Simulation summary

PBE run on Br₄MgSr in R-3m finished: hole mass (harmonic mean over directions) = 1.203 m_e
BLYP+D3 run on Al₂Bi₃In in P3m1 finished: volume = 36.0 Å³/atom
vdW-DF-cx run on InSb (indium monoantimonide) in P4/nmm, on the lattice of InBi (remark: doubtful) finished: density of states within about 0.2 eV of the Fermi level = 0.338 states/eV per atom
PBEsol run on C₇Si in P-43m finished: shear modulus (Hill average) = 340.5 GPa, Young's modulus (Hill average) = 770.7 GPa, elastic constant C11 = 724.2 GPa, elastic constant C12 = 161.1 GPa, elastic constant C44 = 386.6 GPa
PET-OMat-S+D3(BJ) (machine-learned potential) run on In5P4As in Imm2 (remark: without LO-TO splitting) finished: highest zone-center phonon = 331 cm-1
PBE run on cubic rubidium silicofluoride, +1% uniaxial strain along [001] (remark: doubtful) finished: hole mass (harmonic mean over directions) = 7.888 m_e
PBE run on S₃SiZn, two-dimensional structure (remark: doubtful: it includes the strain energy of another functional's geometry) finished: formation energy = -0.39 eV/atom
PBEsol+U run on Ba₃O₉SnTi₂ in P4/mmm (remark: doubtful) finished: hole mass (harmonic mean over directions) = 1.122 m_e
PET-OMat-S (machine-learned potential) run on ordered HgS₀.₅Te₀.₅ in P-4m2, on the lattice of Cd2STe finished: shear modulus (Hill average) = 10.08 GPa, Young's modulus (Hill average) = 28.14 GPa, elastic constant C11 = 69.13 GPa, elastic constant C12 = 26.46 GPa, elastic constant C13 = 40.60 GPa, elastic constant C33 = 53.27 GPa
PET-MAD-S 1.6 (machine-learned potential) run on ZrNbN2 in P3m1 finished: shear modulus (Hill average) = 102.5 GPa, Young's modulus (Hill average) = 267.9 GPa, elastic constant C11 = 356.2 GPa, elastic constant C12 = 143.5 GPa, elastic constant C13 = 186.2 GPa, elastic constant C33 = 327.3 GPa
PBEsol run on Pb2GeSiO8 in Cmm2, +0.5% biaxial strain in the (010) plane finished: volume = 11.2 Å³/atom
PBEsol run on CoPt₃Si₄ in Pm finished: volume = 14.0 Å³/atom